First-principles data

## GaIn₂O₆Y (R3, No. 146)
PBE results
unit-cell edge length a: 5.498 Å
c: 14.55 Å

## Ag₂Ni₅ (C2/m, No. 12), (100) face, 10.2 Å film
PBE results
nearest-neighbor distance averaged over all atoms: 2.459 Å
film thickness (nucleus to nucleus): 9.108 Å
minimum interatomic distance: 2.344 Å

## Co, (111) film, about 8 Å thick, with Au for the outermost Co
PBEsol results
nearest-neighbor distance averaged over all atoms: 2.405 Å
thickness t measured between outermost atomic centres: 6.888 Å
nearest-neighbour distance from a substitution site to the rest of the slab: 2.872 Å

## TaNbN2 (Pmm2), P substituting for N (next to 4 Nb and 2 Ta), 1 in 16
SevenNet-l3i5 (machine-learned potential) results
ΔE_sub: 2.26 eV

## LiAuAsCl (Pmmn), (010) surface, 11.9 Å film
PBEsol results
mean density of states in a window of roughly ±0.2 eV centred on E_F: 0.231 states/eV per atom

## SnTe₄Zr (P3̄m1, No. 164), Al_Sn, 1 in 4
r2SCAN+D3(BJ) results
mean density of states in a window of roughly ±0.4 eV centred on E_F: 0.336 states/eV per atom

## LaY3Se4 (Pm-3m)
r²SCAN results
volume per atom: 25.1 Å3/atom

## Se₈Sn₃Ti (P3̄m1, No. 164), In_Sn (site 2 of 2), 1 in 9
PBE+D3(BJ) results
calculated HOMO-LUMO gap: 0.000 eV

## zinc-blende GaAs (F-43m), (110) surface, 10.0 Å film
PBE+D3(BJ) results
ionization potential (IP): 4.89 eV
experiment: ionisation energy = 5.4 eV (single crystal, (110) face, cleaved surface, photoelectric yield spectra)

## NbWSi4 (Cmmm), (100) surface, 4.6 Å film
PBEsol results
E_vac − E_F: 4.33 eV

## GeSb₄SnTe₈ (C2/m, No. 12), neutral Te_Sb (site 2 of 2), 42-atom cell, from the pure elements
rVV10 results
formation energy: 0.86 eV

## CdZn2O3 (Cmc21)
PBEsol+U results
harmonic mean of the directional hole effective masses: 0.310 mₑ

## AgCl₂Li (Pmn2₁, No. 31), neutral Clᵢ, under +0.5% of biaxial strain in the (001) plane, 32-atom cell
PBE results
net spin magnetic moment per cell: 1 μ_B
maximum spin magnetic moment on a single atom: 0.211 μ_B

## Br₆Cs₂Se (Fm3̄m, No. 225), (111) face, 18.5 Å film
PBEsol results
ionization potential (IP): 6.13 eV

## MoNbReS₆ (Cm, No. 8), free-standing 2D crystal, 3 layers
r2SCAN+D3(BJ) results
remark: doubtful
conduction band minimum below the vacuum level: 4.66 eV

## Bi₄SSb₂Te₈ (P1̄, No. 2), Sn_Bi (next to 2 S and 4 Te), 1 in 8
rVV10 results
ΔE_sub: 0.14 eV